crystal, case, method, d_min(Zr–O) [Å], maximum Zr–O bond length [Å], Zr–F bond length to the adsorbate [Å]
clean (-111)-oriented monoclinic ZrO₂ surface, "surface Zr atom (bonded to 6 O, and to F of the adsorbate; 1.1 Å below the adsorbate-free surface's top heavy atom) beside intact adsorbed CHF3, θ = 0.75 nm⁻²", r2SCAN+rVV10, 2.03, 2.26, 2.54